We ran LDA on HfO$_2$ (tetragonal, P42/nmc) with 3.12% of the anions replaced by Se (Hf$_{32}$O$_{62}$Se$_2$ cell at its equilibrium lattice parameters) (remark: not checked against measurements; the tetragonal cell is distorted, and is tetragonal only on average) and found that its mean optical permittivity is 5.42.

When Mg,Nb-codoped polar orthorhombic Hf$_{0.5}$Zr$_{0.5}$O$_2$ (Pca2₁) with 6.25% Mg and 12.5% Nb on the cation sites (stress-free, Hf$_{13}$Zr$_{13}$Nb$_4$Mg$_2$O$_{64}$ SQS supercell, one configuration) is calculated with r2SCAN (remark: not checked against measurements), the mean optical permittivity is 4.99.

We ran r2SCAN+rVV10 on t-phase ZrO$_2$ (P42/nmc) doped with 6.25% Y (cation-site basis) and 3.12% H (anion-site basis) (stress-free, Zr$_{30}$Y$_2$O$_{62}$H$_2$ SQS supercell, one configuration) (remark: not checked against measurements) and found that its mean optical permittivity is 5.07.

When ZrO$_2$ (polar orthorhombic Pca2₁) doped with Ho on 12.5% of the cation sublattice and charge-balanced by vacancies on 3.12% of O sites (stress-free, Zr$_{28}$Ho$_4$O$_{62}$ SQS supercell, one configuration) is calculated with HSE06 (remark: not checked against measurements; a more distorted form of the stress-free polar phase is lower), the mean optical permittivity is 4.52.

We ran LDA on monoclinic (P21/c) ZrO2 with Al on 3.12% of the cation sites and V on 3.12% of the cation sites (stress-free, one quasi-random Zr30AlVO64 cell) (remark: not checked against measurements) and found that its mean optical permittivity is 5.40.

We ran HSE06 on P21/c monoclinic HfO$_2$ with cation-site La (3.12%) and anion-site H (1.56%) (stress-free, Hf$_{31}$LaO$_{63}$H SQS supercell, one configuration) (remark: not checked against measurements) and found that its mean optical permittivity is 4.27.

We ran LDA on t-phase Hf$_{0.5}$Zr$_{0.5}$O$_2$ (P42/nmc) doped with 6.25% La (cation-site basis) and 3.12% Cl (anion-site basis) (stress-free, Hf$_{15}$Zr$_{15}$La$_2$O$_{62}$Cl$_2$ SQS supercell, one configuration) (remark: not checked against measurements; the tetragonal cell is distorted, and is tetragonal only on average) and found that its mean optical permittivity is 5.34.

We ran LDA on t-phase ZrO$_2$ (P42/nmc) doped with 6.25% Sc (cation-site basis) and 3.12% H (anion-site basis) (stress-free, Zr$_{30}$Sc$_2$O$_{62}$H$_2$ SQS supercell, one configuration) (remark: not checked against measurements) and found that its mean optical permittivity is 5.61.